Calculated properties

Within LAK on r2SCAN geometries, an O atom (bonded to 1 In, 1 Ga and 2 Zn at 1.85 to 2.55 Å) in reduced-density amorphous InGaZnO4 (ρ = 5.53 g cm⁻³) (defect-free, quenched sample 1) (remark: such values missed their lab check; a learned potential made the glass; the sign means little, as η is near 1) is found to have a ¹⁷O quadrupolar coupling constant C_Q of 1.68 MHz.
the aqueous reaction NH3 + Ga(OH)2(OGa(OH)2(H2O))(H2O) → Ga(OH)2(NH2)(H2O) + Ga(OH)3(H2O) (undissociated molecules at 1 mol/L in pure water, no explicit solvent) was studied in DLPNO-CCSD(T)/CBS//B3LYP-D4 plus ωB97M-V/SMD solvation (remark: checked against only a few measurements), where its Gibbs free energy of reaction at 25 °C equals -7.1 kJ mol⁻¹.
Within r2SCAN+rVV10//rev-vdW-DF2, the reaction Co(acac)2(g) + Al(CH3)3(g) → CoAl(s) + 9/5 CH2CCHCCH(g) + 4 CO(g) + 79/10 H2(g) (acac: acetylacetonate) (remark: this method missed its lab check, putting depositions too far uphill) is found to have a reaction energy (electronic) of 15.26 eV, a Gibbs free energy of reaction at 200 °C and 1 bar partial pressure of each gas of 5.66 eV, a Gibbs free energy of reaction at 300 °C and 1 bar partial pressure of each gas of 4.06 eV and a Gibbs free energy of reaction at 400 °C and 1 bar partial pressure of each gas of 2.44 eV.
A nearest-neighbor Zn_Si–Ga_Si pair in c-Si (in its lowest form at each charge) was studied in r²SCAN, where its lowest eigenvalue of the elastic dipole tensor in charge state 0 (positive for lattice expansion) equals -2.5 eV, its second-largest principal component of the elastic dipole tensor for charge state 0 (positive if the defect expands the lattice) equals 4.0 eV and its largest principal value of the elastic dipole tensor in charge state 0 (positive for lattice expansion) equals 10.7 eV.